CH₂CHO/Pt(111) adsorption system; rev-vdW-DF2 (remark: this method missed its lab check); formation energy E_f with respect to gaseous CH₄, H₂O and H₂: 2.21 eV
sinoite (disilicon dinitride oxide), chromium substitutional on silicon, charge -1, spin 3/2, about C1 symmetry, nucleus: N with 2 Si at 1.67 to 1.68 Å and 1 Cr at 1.91 Å, 1.91 Å from the atom with the most spin; HSE; isotropic part of the nitrogen-14 hyperfine tensor: -4.68 MHz; axial part b of the ¹⁴N hyperfine interaction (A∥ = a_iso + 2b): 0.56 MHz; ¹⁴N NQCC: -1.77 MHz; quadrupolar asymmetry parameter ηQ: 0.20; atomic spin population (Voronoi partitioning): 0.026 electrons; spin-up minus spin-down s occupation in the atom's PAW sphere: -0.005 electrons